Simulation summary

DFT-PBE run on BeZnO2(110) surface [I-42d, tetragonal], t_film = 7.6 Å finished: computed smallest direct gap = 2.817 eV